Computed values

According to PBEsol, the (21-30) surface of VNi2Be in P63/mmc (no spin) has a surface energy per unit area of 2.68 J m⁻².
According to r2SCAN+rVV10, O<sub>14</sub>Te<sub>12</sub>Th<sub>13</sub> in I4/mmm, no. 139 has a cell volume per atom of 21.2 Å³ per atom.